## GeSi3O8 (C2)
DFT-LDA results
average electron effective mass: 0.57 m_0

## GaAl2PAs2 (P3m1), +1.5% uniaxial strain along [0001]
DFT-LDA results
average electron effective mass: 0.07 m_0

## BeCd4Zn3S8 (Pm)
DFT-LDA results
average electron effective mass: 0.17 m_0

## W2SSe3 (P3m1), -1.5% uniaxial strain along [1-100]
r2SCAN meta-GGA results
remark: doubtful
average electron effective mass: 0.45 m_0

## SrCa2F6 (P-3m1)
PBE+D3(BJ) results
average electron effective mass: 0.54 m_0

## Zn2GeSiN4 (Pc), +3% biaxial strain in the (010) plane
revPBE+D3(BJ) results
average electron effective mass: 0.25 m_0

## InGaAl2O6 (Cm), +4.5% biaxial strain in the (010) plane, other dimensions held
DFT (PBEsol) results
average electron effective mass: 0.27 m_0

## InB2N2P (P3m1)
r2SCAN meta-GGA results
average electron effective mass: 0.23 m_0

## GeSi6 (R3m), +2% biaxial strain in the (0001) plane, other dimensions held
GFN1-xTB (tight binding) results
average electron effective mass: 0.38 m_0

## rhombohedral CrBr3, -1.5% biaxial strain in the (0001) plane
vdW-DF-C09 results
remark: doubtful
average electron effective mass: 1.65 m_0

## Cs2HfI6 (Fm-3m)
GLLB-SC results
remark: doubtful
average electron effective mass: 1.18 m_0

## CaSrHf2O6 (Amm2)
DFT (PBEsol) results
average electron effective mass: 0.55 m_0